{"formula": "Ba3Sc2Bi4", "sg": "C2/m", "case": "+1.5% biaxial strain in the (100) plane", "xc": "WC", "calculated lowest direct band-gap energy E_dir [eV]": 0.514}
{"formula": "HgLiRbTe2", "sg": "I-4m2", "xc": "LC-ωPBE", "calculated lowest direct band-gap energy E_dir [eV]": 5.831}
{"formula": "monoclinic carbon tetrabromide", "sg": "C2/c", "xc": "DFT-LDA", "calculated lowest direct band-gap energy E_dir [eV]": 2.785}
{"formula": "zinc silicate-V", "sg": "Imma", "case": "(001) in-plane biaxial strain of +3%, no out-of-plane cell relaxation", "xc": "HLE16", "calculated lowest direct band-gap energy E_dir [eV]": 3.613, "experimental value": "unstrained Zn2SiO4 (willemite, R-3): band gap 5.4 eV"}
{"formula": "CuRbF6", "sg": "R-3", "xc": "GGA-PBEsol", "remark": "doubtful: two programs disagree under PBEsol", "calculated lowest direct band-gap energy E_dir [eV]": 0.864}
{"formula": "In2MgSiN4", "sg": "I-42m", "case": "+0.8% (001) biaxial strain", "xc": "HSE12", "calculated lowest direct band-gap energy E_dir [eV]": 3.040}
{"formula": "SnGeSi6", "sg": "I-4", "case": "+1.2% (100) biaxial strain", "xc": "CAM-B3LYP", "calculated lowest direct band-gap energy E_dir [eV]": 3.639}
{"formula": "AlIn5P5Sb", "sg": "Pmm2", "case": "+2% uniaxial deformation along [100]", "xc": "GGA-PBEsol", "calculated lowest direct band-gap energy E_dir [eV]": 0.162}
{"formula": "ScY3O6", "sg": "R-3", "case": "+2.25% (10-10) biaxial strain", "xc": "HSE", "calculated lowest direct band-gap energy E_dir [eV]": 5.964, "E(ε) − E(0) [meV atom⁻¹]": 11.40, "average of the two in-plane principal stresses (tension taken as positive) [GPa]": 5.838}
{"formula": "Sc3LaAs4Se4", "sg": "Pm", "case": "in the unit cell of LaSc3As4Te4", "xc": "M08-SO", "calculated lowest direct band-gap energy E_dir [eV]": 2.615}
{"formula": "TaPb2ScO6", "sg": "I4/m", "xc": "WC", "calculated lowest direct band-gap energy E_dir [eV]": 2.350}
{"formula": "Li2SnGeS4", "sg": "Cm", "case": "-1% biaxial strain in the (100) plane", "xc": "Hartree-Fock", "calculated lowest direct band-gap energy E_dir [eV]": 8.465}
{"formula": "SnBa2O2S2", "sg": "P2_1/m", "xc": "HSE", "calculated lowest direct band-gap energy E_dir [eV]": 3.523}
{"formula": "Ga6Al2Se5S3", "sg": "P3m1", "case": "at 3 GPa", "xc": "GW (G₀W₀@r²SCAN)", "calculated lowest direct band-gap energy E_dir [eV]": 2.757}
{"formula": "Ge2H12B2N2", "sg": "P2_1/c", "case": "at 2 gigapascals", "xc": "LAK", "calculated lowest direct band-gap energy E_dir [eV]": 4.110}
{"formula": "C3H3BrO2", "sg": "Cmc21", "case": "at 2 GPa", "xc": "PBEsol+D4", "calculated lowest direct band-gap energy E_dir [eV]": 2.727}